DFT (r2SCAN) gives Cu14AuSn (space group Amm2) a distance between nearest copper atoms of 2.48 Å, a first-neighbor distance r(Cu–Au) of 2.59 Å and a first-neighbor distance r(Cu–Sn) of 2.60 Å.